DFT results

NbAu3 (Pmmn) by AM05 -> DOS near E_F (about ±0.2 eV) 0.370 states/eV per atom
A15 V3Co by DFT-LDA (remark: doubtful: the average over energy may be far from the value at the Fermi level itself, and can even change the other way) -> DOS near E_F (about ±0.2 eV) 0.811 states/eV per atom
In5N4P (R3m) by r2SCAN+D4 -> DOS near E_F (about ±0.2 eV) 0.063 states/eV per atom
D022 VPt3, +1.5% uniaxial strain along [110], other dimensions held by SOGGA11 -> DOS near E_F (about ±0.2 eV) 1.010 states/eV per atom, Fermi-surface average of v_F 2.812 10⁵ m/s, highest spin magnetic moment among all atomic sites 0.000 Bohr magnetons, total energy per atom referenced to zero strain 4.301 meV/atom, σ_uniaxial (tensile > 0) 6.422 GPa; vs expt.: unstrained VPt3 (phase not stated): ordered moment 1 μB (for V, 1.7 K, atomically ordered)
Ti6SnSb2 (P-62m) by HSE -> DOS near E_F (about ±0.2 eV) 0.335 states/eV per atom
TiS (titanium monosulphide) (P-6m2) by revTPSS -> DOS near E_F (about ±0.2 eV) 0.168 states/eV per atom, Fermi-surface average of v_F 2.293 10⁵ m/s
CaYCuAg (F-43m), on the lattice of CaYAuAg by HSE -> DOS near E_F (about ±0.2 eV) 0.688 states/eV per atom, Fermi-surface average of v_F 6.083 10⁵ m/s
CaAu2InS4 (I-42m) by HSEsol -> DOS near E_F (about ±0.2 eV) 0.121 states/eV per atom
Sc2PdCuAl4 (Amm2), on the lattice of Y2PdCuAl4 by GGA-PBEsol -> DOS near E_F (about ±0.2 eV) 0.346 states/eV per atom
LaYGa2 (Amm2) by PBEsol+SOC -> DOS near E_F (about ±0.2 eV) 0.804 states/eV per atom, Fermi-surface average of v_F 2.355 10⁵ m/s
Zr4TiZn (P4/mmm) by GGA-PBEsol -> DOS near E_F (about ±0.2 eV) 1.148 states/eV per atom, modulus of rigidity (Hill average) 32.14 GPa, VRH-averaged elastic modulus E 87.29 GPa, elastic stiffness constant C11 146.0 GPa, elastic stiffness constant C12 60.29 GPa, elastic stiffness constant C13 95.98 GPa
Zr5Zn (P-62m) by OFR2 -> DOS near E_F (about ±0.2 eV) 0.939 states/eV per atom
ZrCu2Ge (Fm-3m) by GGA-PBEsol -> DOS near E_F (about ±0.2 eV) 0.385 states/eV per atom, Fermi-surface average of v_F 5.312 10⁵ m/s, elastic stiffness constant C11 125.6 GPa, elastic stiffness constant C12 136.3 GPa, elastic stiffness constant C44 9.01 GPa
Rh2GaB2 (I4/mmm) by HISS+SOC -> DOS near E_F (about ±0.2 eV) 0.224 states/eV per atom
Y2CuPt (Fm-3m) by OFR2 -> DOS near E_F (about ±0.2 eV) 0.609 states/eV per atom, Fermi-surface average of v_F 5.518 10⁵ m/s
IrCo7 (Fm-3m) by HISS -> DOS near E_F (about ±0.2 eV) 0.245 states/eV per atom, spin polarization around the Fermi energy -33.26 %, highest spin magnetic moment among all atomic sites 2.196 Bohr magnetons
CdAg (P4/nmm) by rev-vdW-DF2 -> DOS near E_F (about ±0.2 eV) 0.260 states/eV per atom, Fermi-surface average of v_F 12.74 10⁵ m/s
Ca2Mg3Zn (R-3m) by r²SCAN -> DOS near E_F (about ±0.2 eV) 0.611 states/eV per atom, direction-averaged Drude plasma frequency 5.407 eV, in-plane Drude plasma frequency 5.284 eV, ħω_p,c 5.645 eV, bulk resistivity × MFP, directional mean 12.07 10⁻¹⁶ Ω m², basal-plane ρλ 12.53 10⁻¹⁶ Ω m²
HfTiInN (P-3m1) by r2SCAN+D3(BJ)-ATM -> DOS near E_F (about ±0.2 eV) 0.406 states/eV per atom
Cr4Zn (I4/m) by r2SCAN+rVV10 -> DOS near E_F (about ±0.2 eV) 0.778 states/eV per atom
Ta4TiC2N3 (P3m1) by r²SCAN -> DOS near E_F (about ±0.2 eV) 0.442 states/eV per atom, spin polarization around the Fermi energy 12.91 %, highest spin magnetic moment among all atomic sites 0.403 Bohr magnetons
MgTiAuAg (F-43m) by GGA-PBEsol -> DOS near E_F (about ±0.2 eV) 0.586 states/eV per atom, Fermi-surface average of v_F 3.752 10⁵ m/s, modulus of rigidity (Hill average) 42.75 GPa, VRH-averaged elastic modulus E 114.5 GPa, elastic stiffness constant C11 141.4 GPa, elastic stiffness constant C12 106.4 GPa
rhombohedral Sb (R-3m), +3.38% shear strain between [1-100] and [0001] by TASK -> DOS near E_F (about ±0.2 eV) 0.035 states/eV per atom
Li3RhO4 (Cmmm) by vdW-DF2 (remark: not the ground state) -> DOS near E_F (about ±0.2 eV) 0.135 states/eV per atom, spin polarization around the Fermi energy -30.77 %, highest spin magnetic moment among all atomic sites 0.872 Bohr magnetons